DFT results

alpha-As2Te3 (C2/m), interstitial H by HSE06 hybrid DFT => shortest H–Te separation, defect charge +1 1.69 Å, shortest H–As separation, defect charge -1 1.54 Å